Calculated properties

monoclinic AlRbP (C2/m); AFQMC on the volume (against r²SCAN+rVV10); AFQMC volume correction: -0.2 %